Simulation summary

Formula; Space group; Functional; Result
ScTi₂B₆; P6/mmm; DFT-r2SCAN; volume 9.0 Å³/atom
C₁₁H₁₂N₄O; C2/c; r2SCAN+rVV10; volume 8.8 Å³/atom
C₁₂H₁₀CuN₂O₆; Cc; r2SCAN+rVV10; "nearest neighbours (H–O) 0.97 Å; nearest neighbours (H–C) 1.08 Å; nearest neighbours (C–O) 1.23 Å; nearest neighbours (N–C) 1.35 Å; nearest neighbours (C–C) 1.38 Å; nearest neighbours (N–Cu) 1.96 Å"
AgCu2AlSe4; I-42m; DFT-r2SCAN; "interband ε2 (3 eV) 0.29; interband ε2 (5 eV) 8.3"